Simulation summary

We ran r²SCAN+rVV10 on TlInF2 (P4mm) and found that its electron effective mass is 0.29 m0. We ran r²SCAN+U on Rb3MoF6 (P21/c) and found that its energy offset ΔE to the next same-spin valence band is 0.00 eV. When Li3MnCr2S6 (C2/m) is calculated with DFT (r2SCAN), the convex hull distance ΔE_hull is 24 meV/atom, the cohesive energy of the solid is 3.95 eV per atom and the crystal density is 3.20 g/cm3. When Ac2OTe2 (Ibam) is calculated with r²SCAN+rVV10, the nearest-neighbour bond length d(Ac–O) is 2.50 Å and the nearest-neighbour bond length d(Ac–Te) is 3.39 Å.